Calculated properties

[r2SCAN] interfacial diffusion of Bi at the Rh(111)/α-quartz SiO2(0001) coincidence interface with O termination, matched at 13:4 surface cells, rotated by 13.9°, SiO2 strained by -1.5% and -1.5% (remark: this method missed its lab check; an idealized interface): energy of the substitutional Bi above the most stable state of Bi there = 0.06 eV, energy of the pair of substitutional Bi and a vacancy on Rh sites above the most stable state of Bi there = 0.00 eV